First-principles data

| compound | space group | case | theory | shortest Ge–N bond length, q = -2 [Å] | Ge displacement from the ideal lattice site, charge state -2 [Å] |
|---|---|---|---|---|---|
| beta-Si3N4 | P63/m | Ge on Si's site | DFT-r2SCAN | 1.95 | 1.63 |